Calculated properties

## monoclinic hafnium(IV) oxide, S–vacancy complex (S_O–Va_O), on O bonded to 3 Hf at 2.08 Å on average and O bonded to 3 Hf at 2.08 Å on average, magnetization 1 μB per cell at charge -1 and 0 μB per cell at charge -2
DD-r2SCAN results
remark: it has rearranged away from the named sites; one charge is never the lowest (negative U); such values missed their lab check
reorganization energy in charge state -1, from the optimized geometry of charge state -2: 0.79 eV
Huang–Rhys factor for lattice relaxation after the charge-state change -2 → -1, evaluated in charge state -1: 29
effective mode energy in charge state -1, one-dimensional -1/-2 configuration coordinate: 20 meV
reorganization energy in charge state -2, from the optimized geometry of charge state -1: 0.69 eV
Huang–Rhys factor for lattice relaxation after the charge-state change -1 → -2, evaluated in charge state -2: 24
effective mode energy in charge state -2, one-dimensional -1/-2 configuration coordinate: 20 meV

## W-doped Zn₂SnO₄ (P₄₁₂₂) with 6.25% of the Sn sites substituted (7.7×10²⁰ cm⁻³), neutral dopants in a periodic supercell, undoped r2SCAN lattice parameters, without SOC
r²SCAN results
remark: the same calculation in HSE06 missed its lab check; the band is ill-defined, so it's taken as rigid; dopant states pin the Fermi level, so the carrier count is an estimate
EF − E_VBM: 2.977 eV
energy upshift ΔE of the fundamental absorption edge: 0.963 eV